1. Ni2ZrSi2 in I4/mmm, point defect Y_Zr, on 1 of 5 sublattice sites: HISS density of states within about 0.4 eV of the Fermi level 0.333 states/eV per atom
2. GaB4P5 in R3m, Al substituting for Ga, 1 in 4: r2SCAN+SOC density of states within about 0.4 eV of the Fermi level 0.066 states/eV per atom
3. Sc6Te5BrS6 in Imm2, middle pair: DFT-HSE06 (remark: doubtful: it includes the strain energy of another functional's geometry) interaction energy of the pair (negative for attraction) -0.021 eV
4. Al2Ti5C2N in R-3m, point defect Nb_Ti (next to 3 C), on 1 of 20 sublattice sites: vdW-DF-cx density of states within about 0.4 eV of the Fermi level 0.385 states/eV per atom
5. Ba8Ca in I4/mmm, (100) surface, 19.1 Å film: vdW-DF-cx work function 0.55 eV
6. ScMnGe in I4/mmm, (001) surface, 6.7 Å film: DFT-PBEsol mean distance to the nearest neighbour 2.567 Å, distance between the film's outermost nuclei 4.138 Å, shortest distance between two atoms 2.496 Å
7. MgCa2O3 in P-3m1, point defect S_O (next to 3 Ca and 3 Mg), on 1 of 12 sublattice sites: GW (G₀W₀@r2SCAN) computed widest gap near the Fermi level 5.989 eV, computed gap between filled and empty levels 5.989 eV
8. Al2InNP2 in Imm2: DFT-PBEsol volume 18.2 Å³/atom